compound, space group, case, theory, result
Rb2HgI2F2, No. 139, -, HSE06 hybrid DFT, "computed min. direct gap 3.22 eV; computed energy gap including spin-orbit interaction 2.75 eV; computed direct gap Eg,dir with spin-orbit coupling included 2.90 eV"
LiBaGaAs2, No. 12, -, r2SCAN meta-GGA, Ba 5p orbital occupancy per atom 6.0; occupied Ba 5p band center relative to the valence band maximum -13.78 eV; Ga 4s orbital occupancy per atom 1.1; occupied Ga 4s band center relative to the valence band maximum -6.95 eV; Ga 4p orbital occupancy per atom 2.0; As 4s orbital occupancy per atom 1.6
YAgAl, No. 12, -, r2SCAN meta-GGA, R(450 nm) 43 %; R(550 nm) 51 %; R(633 nm) 55 %; R(650 nm) 56 %
LaNi4Pt, No. 65, -, r2SCAN meta-GGA, log-log slope of magnetic moment versus volume 1.62; B 156 GPa
CuScSnTe2Se, No. 63, -, r2SCAN meta-GGA, nearest-neighbour Cu–Se distance 2.46 Å; nearest-neighbour Cu–Te distance 2.59 Å; nearest-neighbour Sc–Se distance 2.75 Å; nearest-neighbour Sn–Se distance 3.09 Å
NaPuWO4(SeO4), No. 82, -, r2SCAN meta-GGA, enthalpy of formation -2.13 eV atom⁻¹
Cs2PdPt2S4, No. 69, -, r²SCAN+rVV10, ⟨V_Bader⟩(Cs) 35.6 Å^3; ⟨V_Bader⟩(Pd) 18.6 Å^3; ⟨V_Bader⟩(Pt) 21.2 Å^3; ⟨V_Bader⟩(S) 25.7 Å^3
C18H10O4, No. 2, -, r²SCAN+rVV10, enthalpy of formation -0.18 eV atom⁻¹
B-type Ho2Si2O7, -, -, r2SCAN meta-GGA, Ho 5d orbital occupancy per atom 1.1; occupied Ho 5d band center relative to the valence band maximum -3.23 eV; Si 3p orbital occupancy per atom 0.9; occupied Si 3p band center relative to the valence band maximum -4.35 eV; O 2p orbital occupancy per atom 5.1; occupied O 2p band center relative to the valence band maximum -2.71 eV
Co3Ir, No. 47, Ir-193 Moessbauer spectrometry, r2SCAN meta-GGA, δ(Ir) relative to metallic Ir 0.66 mm/s
In5Ga7, No. 1, -, r2SCAN meta-GGA, ⟨V_Bader⟩(In) 24.8 Å^3; ⟨V_Bader⟩(Ga) 20.3 Å^3
Rb2Pu2HfSe6, No. 12, -, r²SCAN+rVV10, principal component of the electric field gradient at the rubidium site -4.51 ×10²¹ V/m²; EFG asymmetry parameter η at the Rb site 0.21; unsigned quadrupole coupling constant (QCC) of Rb 14.6 MHz; frequency of the uppermost Rb NQR line 7.34 MHz; principal component of the electric field gradient at the hafnium site 2.08 ×10²¹ V/m²; EFG asymmetry parameter η at the Hf site 0.36
CoPt2Te6, No. 12, -, r²SCAN+rVV10, N(EF) 0.33 per eV per atom
LaTa2Co9, No. 166, -, r2SCAN meta-GGA, maximum ρλ over the transport axes 46.0 ×10⁻¹⁶ Ω m²
CsNdZnTe3, No. 63, -, r²SCAN+rVV10, average partial charge on cesium by Bader partitioning 0.79 e; average partial charge on neodymium by Bader partitioning 1.77 e; average partial charge on zinc by Bader partitioning 0.53 e; average partial charge on tellurium by Bader partitioning -1.03 e
ZrPoO, No. 129, -, r²SCAN+rVV10, E_above_hull 24 meV atom⁻¹; atomization energy per atom 6.01 eV atom⁻¹; mass density 8.31 g/cc; formation energy per atom including spin-orbit coupling -2.189 eV atom⁻¹